Simulation summary

Zr3Ir2NiZnAl2 (Cm), Ti substituting for Zr (site 1 of 2), 1 in 9 by LDA → near-Fermi-level density of states (DOS, window half-width ≈ 0.4 eV) 0.585 states/eV per atom
Co3Cu5Ru2 (P-6m2, no. 187) by GGA-PBEsol → near-Fermi-level density of states (DOS, window half-width ≈ 0.4 eV) 0.826 states/eV per atom, DOS spin polarization near EF -11.22 %, largest atomic spin magnetic moment 1.270 μ_B
gamma-CuTi, Ta substituting for Ti (TaTi), 1 of 16 replaced by HSE → near-Fermi-level density of states (DOS, window half-width ≈ 0.4 eV) 0.415 states/eV per atom
Hf2RhRu (Fm-3m, no. 225), Ag substituting for Rh (AgRh), 1 of 8 replaced by MS-PBEl → near-Fermi-level density of states (DOS, window half-width ≈ 0.4 eV) 0.697 states/eV per atom
Al2CuZr (P4/mmm, no. 123), neutral Zr-on-Cu antisite (ZrCu), simulation box of 32 atoms by r2SCAN+SOC → near-Fermi-level density of states (DOS, window half-width ≈ 0.4 eV) 0.360 states/eV per atom
ZrIrPt2 (P4/mmm), Na substituting for Zr, 1 in 8 by GGA-PBEsol → near-Fermi-level density of states (DOS, window half-width ≈ 0.4 eV) 0.589 states/eV per atom
NbSn5 (Pmma, no. 51), vanadium substituting for Nb, 1 of 4 replaced by r2SCAN+SOC → near-Fermi-level density of states (DOS, window half-width ≈ 0.4 eV) 0.471 states/eV per atom
Pd3In2S2 (R-3m), O substituting for S, 1 in 8 by HSE → near-Fermi-level density of states (DOS, window half-width ≈ 0.4 eV) 0.314 states/eV per atom
MnCoB2 (Pmc21), neutral Mn vacancy, 32-atom cell by GGA-PBEsol → near-Fermi-level density of states (DOS, window half-width ≈ 0.4 eV) 0.738 states/eV per atom, DOS spin polarization near EF -28.26 %, total magnetization of the cell 12.36 μ_B, largest atomic spin magnetic moment 1.706 μ_B
PtSSe (P3m1), P substituting for S (site 3 of 4), 8.33% P by r2SCAN+rVV10 → near-Fermi-level density of states (DOS, window half-width ≈ 0.4 eV) 0.143 states/eV per atom
In3Sc2 (P4/m, no. 83), neutral In-on-Sc antisite (InSc), simulation box of 30 atoms by r²SCAN → near-Fermi-level density of states (DOS, window half-width ≈ 0.4 eV) 0.619 states/eV per atom
Cd3SnTe4 (Pm-3m, no. 221) by HSE → near-Fermi-level density of states (DOS, window half-width ≈ 0.4 eV) 0.149 states/eV per atom
Nb3ReSe8, neutral vacancy on the Se sublattice (VSe) (site 2 of 4) in a sheet, simulation box of 36 atoms by GGA-PBEsol → near-Fermi-level density of states (DOS, window half-width ≈ 0.4 eV) 0.460 states/eV per atom, total magnetization of the cell 0.000 μ_B, largest atomic spin magnetic moment 0.000 μ_B
AgZn2Zr3 (P4/mmm, no. 123) by WC → near-Fermi-level density of states (DOS, window half-width ≈ 0.4 eV) 0.875 states/eV per atom
Co2GaHf (Fm-3m, no. 225), neutral Hf-on-Ga antisite (HfGa), simulation box of 32 atoms by GGA-PBEsol → near-Fermi-level density of states (DOS, window half-width ≈ 0.4 eV) 0.580 states/eV per atom, DOS spin polarization near EF 22.80 %, total magnetization of the cell 8.348 μ_B, largest atomic spin magnetic moment 0.597 μ_B
Ag5Mg6Sn (Immm, no. 71), As substituting for Sn (AsSn), 1 of 4 replaced by r²SCAN → near-Fermi-level density of states (DOS, window half-width ≈ 0.4 eV) 0.262 states/eV per atom
Cu3Au-type InPt3, Ge substituting for In (GeIn), 1 of 8 replaced by GGA-PBEsol → near-Fermi-level density of states (DOS, window half-width ≈ 0.4 eV) 0.648 states/eV per atom
SrAg2GeSi (I4mm), As substituting for Si, 1 in 5 by r²SCAN → near-Fermi-level density of states (DOS, window half-width ≈ 0.4 eV) 0.281 states/eV per atom
GaRu3Ti2 (P4/mmm, no. 123), neutral vacancy on the Ru sublattice (VRu) (next to 8 Ti), simulation box of 24 atoms by GGA-PBEsol (remark: doubtful) → near-Fermi-level density of states (DOS, window half-width ≈ 0.4 eV) 0.558 states/eV per atom
Nb2Se4Ta3 (Cm, no. 8) by r²SCAN → near-Fermi-level density of states (DOS, window half-width ≈ 0.4 eV) 0.488 states/eV per atom, Nb5Se4–Ta5Se4 mixing energy (I4/m endmembers as reference) 13.33 meV atom⁻¹
Au5Ba2Ge3 (P-4m2, no. 115), neutral vacancy on the Au sublattice (VAu) (site 2 of 4), simulation box of 30 atoms by LDA → near-Fermi-level density of states (DOS, window half-width ≈ 0.4 eV) 0.352 states/eV per atom
PuRu2Si2 (I4/mmm, no. 139), Hf substituting for Pu (HfPu), 1 of 5 replaced by r²SCAN → near-Fermi-level density of states (DOS, window half-width ≈ 0.4 eV) 0.716 states/eV per atom, DOS spin polarization near EF 31.87 %, total magnetization of the cell 21.49 μ_B, largest atomic spin magnetic moment 4.891 μ_B
Au4Ag (I4/mmm) by GGA-PBEsol → near-Fermi-level density of states (DOS, window half-width ≈ 0.4 eV) 0.251 states/eV per atom
MgNi2Si2 (I4/mmm, no. 139) by LDA → near-Fermi-level density of states (DOS, window half-width ≈ 0.4 eV) 0.476 states/eV per atom